First-principles data

compound; space group; system; method; remark; heat of formation [eV per atom]
Zr2MoWGe4Si4; Pmm2; 1 + 1 superlattice; r2SCAN+SOC; doubtful: it includes the strain energy of another functional's geometry; -0.2
Pb2HfZrO6 (lead hafnium zirconium oxide); P4mm; 1/1 superlattice; SevenNet-l3i5+D3(BJ) (machine-learned potential); -; -2.6
Ta2W2CN; P2/m; -; SCAN; doubtful: it includes the strain energy of another functional's geometry; -0.3
WSSe; -; 2D slab; MACE-MPA-0 (machine-learned potential); doubtful: it includes the strain energy of another functional's geometry; -0.7
Mo2S2TeSe; R3m; 1/1 superlattice; PBE+D3(BJ); -; -0.7
Co6NiPd intermetallic; Pmn21; 2/2 superlattice; SevenNet-l3i5 (machine-learned potential); -; 0.0
PdCoGeSi; Pm; -; MACE-MPA-0 (machine-learned potential); -; -0.4
MnFeNi2 intermetallic; I4/mmm; -; r²SCAN; doubtful: it includes the strain energy of another functional's geometry; -0.1